At the r2SCAN+rVV10 level, an isolated Al adatom on Al(111) with in-surface Au at a concentration of 1/4 ML (remark: the added element's arrangement is assumed) shows a shortest distance to an Al atom at the transition state of the lowest-barrier hop of 2.61 Å, a transition-state height above the clean surface's topmost atom, for the lowest-barrier hop of 2.11 Å and a size of the adatom's Hirshfeld spin moment at the activated state of the easiest hop of 0.00 μ_B.